Computed values

Crystal & Symmetry & System & Functional & Remark & Surface energy [J/m²] \\
\hline
Hf3Co4Ge2Si2 & Immm & (011) surface & r2SCAN meta-GGA & - & 2.1 \\
Mg2Zn3Sn6 & Cmcm & (130) surface & r2SCAN meta-GGA & - & 0.3 \\
MgSnP2 & I-42d & (100) surface & r2SCAN meta-GGA & - & 0.9 \\
MgMnTe2 & P-4m2 & (100) surface & r2SCAN+rVV10 & - & 0.5 \\
FeNi$_{5}$P & P4/mmm & (001) surface & r2SCAN meta-GGA & - & 2.0 \\
strontium tellurite & P2$_{1}$/c & (100) surface & r2SCAN meta-GGA & - & 0.2 \\
BaGdCuTe3 & Cmcm & (011) surface & r2SCAN meta-GGA & - & 0.4 \\
tetragonal spinel lithium manganese oxide & - & (001) surface & r2SCAN meta-GGA & perhaps lowered by a distortion & 0.8 \\
YMoF$_{6}$ & R$\bar{3}$ & (01$\bar{1}$2) surface & r2SCAN meta-GGA & - & 0.7 \\
Y$_{5}$Au$_{2}$ & C2/c & (201) surface & r2SCAN meta-GGA & - & 1.2 \\
Y3PbC & Pm-3m & (310) surface & r2SCAN meta-GGA & - & 1.3 \\
K4Zr5O12 & P-3m1 & (20-23) surface & r2SCAN meta-GGA & - & 1.1 \\
Ti$_{4}$CN & P2$_{1}$/c & (111) surface & r2SCAN meta-GGA & - & 2.8 \\
ordered Cd$_{0.6}$Zn$_{0.4}$Te$_{0.2}$Se$_{0.8}$ & P1 & (3$\bar{1}$0) surface & r2SCAN+rVV10 & - & 0.5 \\
Sc$_{4}$Ir$_{3}$ & R$\bar{3}$ & (10$\bar{1}$0) surface & r2SCAN meta-GGA & - & 1.5 \\
NaTlS$_{3}$ & Cm & (110) surface & r2SCAN+rVV10 & - & 0.3 \\
Co$_{2}$CuGe$_{2}$ & P3m1 & (11$\bar{2}$0) surface & r2SCAN meta-GGA & - & 1.3 \\
full-Heusler Co$_{2}$MnSn & - & (311) surface & DFT (PBEsol) & - & 2.2 \\
LiSnSe$_{2}$ & Cm & (130) surface & r2SCAN+rVV10 & - & 0.5 \\
Na$_{2}$MnTiS$_{4}$ & P2/m & (111) surface & r2SCAN meta-GGA & - & 0.3 \\
SbSe2 & C2/m & (311) surface & r2SCAN+rVV10 & - & 0.3 \\
ordered In$_{0.125}$Ga$_{0.875}$As & F$\bar{4}$3m & (311) surface & r2SCAN meta-GGA & - & 0.8 \\
KCdGeAs2 & P-1 & (110) surface & r2SCAN+rVV10 & - & 0.4 \\
MgNi$_{3}$H$_{6}$ & R3 & (0001) surface, non-spin-polarized & r2SCAN meta-GGA & - & 0.7 \\
Na2BeSe2 & Ibam & (110) surface & r2SCAN meta-GGA & - & 0.4 \\
Bi$_{2}$O$_{2}$(SO$_{4}$) & C2/c & (101) surface & r2SCAN meta-GGA & - & 0.5 \\
Ta5B6 & Cmmm & (131) surface & r2SCAN meta-GGA & - & 3.0 \\
Li$_{2}$Mo$_{3}$S$_{4}$ & P1 & (010) surface & r2SCAN+rVV10 & - & 0.7 \\
ordered LiIn$_{0.5}$Al$_{0.5}$S$_{2}$ & I$\bar{4}$ & (112) surface & r2SCAN meta-GGA & - & 0.7 \\
Pd2Ag5Au2 & P-1 & (001) surface & r2SCAN meta-GGA & - & 1.0 \\
ZrMn$_{6}$GaSn$_{5}$ & P$\bar{6}$m2 & (10$\bar{1}$1) surface & r2SCAN meta-GGA & - & 1.0 \\
CaFe2As2 & I4/mmm & (105) surface & r2SCAN meta-GGA & - & 0.7 \\